Simulation summary

formula & space group & system & functional & volume [Å^3/atom] \\
\hline
VNbTa2Ti2C6 & No. 38 & uniaxially strained by -1.5% along [001] & r2SCAN & 10 \\